Calculated properties

I adatom on the Rh(111) surface with an initial CH2CHCH2 areal density of 3.0 nm⁻², surface cell area 1.01 nm² by rev-vdW-DF2 → shortest I–Rh bond length between adsorbate and surface 2.67 angstrom